Computed values

- OH-terminated α-cristobalite SiO2(101) with 4.9 single Si-OH groups per nm², band of the Si-O stretch of OH bonded to Si (mixed with the motion of the slab's own bonds; bend of OH bonded to Si; the higher in wavenumber of 2 such; 2 modes per cell) at the reacting site before the step O-MoCl4* + SiH4 → O-MoHCl3* + SiH3Cl (earlier: MoCl5 binds at O-H and loses Cl as HCl), cell covering 1.6 square nanometres: r2SCAN+rVV10 (remark: not checked against measurements) IR band intensity per simulation cell (electric field along the surface normal) 170 km/mol